Computed values

orthorhombic Ge$_{3}$SiTe$_{4}$ (Pmn2$_{1}$) by r2SCAN+rVV10 → density 5.99 g/cm³